CaLaBi6 (space group P4/mmm) by r²SCAN+rVV10 → PDOS(E_F) of calcium 3d orbitals per eV per atom of Ca 0.19, PDOS(E_F) of lanthanum 5d orbitals per eV per atom of La 0.43, PDOS(E_F) of lanthanum 4f orbitals per eV per atom of La 0.19, PDOS(E_F) of bismuth 6s orbitals per eV per atom of Bi 0.031, PDOS(E_F) of bismuth 6p orbitals per eV per atom of Bi 0.45
La3Cu2Al2 (space group Immm) by r2SCAN meta-GGA → PDOS(E_F) of lanthanum 5d orbitals per eV per atom of La 0.90, PDOS(E_F) of lanthanum 4f orbitals per eV per atom of La 0.088, PDOS(E_F) of copper 3d orbitals per eV per atom of Cu 0.088, PDOS(E_F) of aluminum 3p orbitals per eV per atom of Al 0.58
LaPd2Ag (space group Pmmn) by r2SCAN meta-GGA → PDOS(E_F) of lanthanum 5d orbitals per eV per atom of La 0.72, PDOS(E_F) of lanthanum 4f orbitals per eV per atom of La 0.047, PDOS(E_F) of palladium 4d orbitals per eV per atom of Pd 0.13, PDOS(E_F) of silver 4d orbitals per eV per atom of Ag 0.057
CaRh3O4 (space group Pm-3n) by r2SCAN meta-GGA → PDOS(E_F) of calcium 3d orbitals per eV per atom of Ca 0.040, PDOS(E_F) of rhodium 4d orbitals per eV per atom of Rh 0.96, PDOS(E_F) of oxygen 2p orbitals per eV per atom of O 0.25